| Compound | Space group | System | Functional | Remark | Result |
|---|---|---|---|---|---|
| Ba2Al | C2/m | (010) surface, 6.8 Å film | DFT (r2SCAN) | - | density of states N(E) averaged over approximately E_F ± 0.2 eV 1.200 states/eV per atom |
| LiScHf2O6 | R3 | cobalt replacing lithium, 1 in 4 | DFT (PBEsol) | - | M_tot per cell 2 μ_B; maximum local spin moment 1.943 μ_B |
| Ti2RhSi2 | P4/mbm | neutral silicon on the rhodium site, 30-atom cell | DFT (PBEsol) | - | density of states N(E) averaged over approximately E_F ± 0.4 eV 0.654 states/eV per atom |
| Y6MnAs2 | P-62m | (10-10) surface, 13.5 Å film | hybrid DFT (HSE06) | doubtful: it includes the strain energy of another functional's geometry | surface energy σ 0.8 J m⁻² |